single antimony adatom on a suspended hexagonal SiO$_{2}$ bilayer without defects was studied in RPBE on r2SCAN+rVV10 geometries (remark: not checked against measurements; the top is a crossing of two electronic states; assumes that the spin changes freely), where its through-sheet diffusion barrier from where the atom lands equals 3.49 eV.
Within HSE06 on r2SCAN+rVV10 geometries, the polar Pca2₁ phase of ZrO$_{2}$ with 6.25 cat.% Gd and compensating vacancies on 1.56% of O sites (+1% biaxially strained (001) film, disorder represented by a single Zr$_{30}$Gd$_{2}$O$_{63}$ SQS, concerted polarization flip, polar and spacer layers exchanging roles) (remark: 4f levels left out) is found to have a calculated bandgap (at the transition state) of 5.41 eV.
An O atom (neighbours Zn at 1.98 Å (which has 4 O), In at 2.11 Å (4 O), In at 2.19 Å (4 O), In at 2.31 Å (6 O); 2.42 Å from the defect) at an O vacancy (charge +1; the missing O was bonded to 3 In; nearest metals In at 2.0 Å, In at 2.0 Å, In at 2.3 Å, Zn at 3.4 Å and Zn at 3.5 Å) in amorphous ternary oxide containing indium and zinc in a mole ratio of 5 to 1 was studied in HSE06 on r2SCAN geometries (remark: not checked against measurements; a learned potential made the glass; it may ionize in a larger cell; this form is never the stable one in HSE06), where its A$_{iso}$(¹⁷O) equals -112 MHz, its ¹⁷O hyperfine coupling A$_{xx}$ (smallest-magnitude principal value) equals -98.0 MHz, its ¹⁷O hyperfine coupling A$_{yy}$ (intermediate-magnitude principal value) equals -99.0 MHz and its ¹⁷O hyperfine principal value (largest in magnitude) equals -138 MHz.
1/2[1$\bar{1}$1](110) slip in cobalt aluminide [No. 221] was studied in PBEsol on r2SCAN geometries (remark: not checked against measurements), where its γ$_{usf}$ with in-plane atomic positions held fixed and relaxation along the plane normal equals 1424 mJ/m² and its generalised stacking fault energy at complete slip, with relaxation restricted to the normal direction equals 1337 mJ/m².